Mo4 Ti1 (#87) by PET-OMat-S (machine-learned potential) → atomic volume 15.8 Å³/atom
ordered In0.5Ga0.5S0.5Se0.5 (#160), atomically thin sheet, N = 2 layers by PET-OMAD-S+D3(BJ) (machine-learned potential) → energy of cleavage 0.50 J/m²
Ge5 Sn1 (#12) by LAK (remark: doubtful: it includes the strain energy of another functional's geometry) → formation energy 0.04 eV per atom
GaAl7P8 (R3m), neutral P vacancy (site 3 of 8), 48-atom cell by DFT (PBEsol) → average outward relaxation of the first-neighbor shell around the defect -0.236 angstrom, maximum displacement of a host atom from its unrelaxed position 0.400 angstrom
O3 Pb2 S1 Sr2 (#42), neutral O monovacancy (V_O) (site 1 of 2), 32-site supercell by rev-vdW-DF2 (remark: doubtful) → maximum displacement of a host atom from its unrelaxed position 0.632 angstrom
Bi1 Ge2 Sb3 Te8 (#6), atomically thin sheet, N = 2 layers by DFT-LDA (remark: doubtful) → E_vac − E_F 4.50 eV
wolframite-type MgWO4 (P2/c), (010) surface, 17.3 Å film by DFT (PBE) → average nearest-neighbor distance 1.876 angstrom, height difference between the highest and lowest nuclei in the film 15.88 angstrom, minimum atomic pair distance r_min 1.791 angstrom
ordered ZnSe0.6Te0.4 (#44), (1 0 0) surface, 6.2 Å slab by HSE06@PBE → calculated bandgap energy 2.62 eV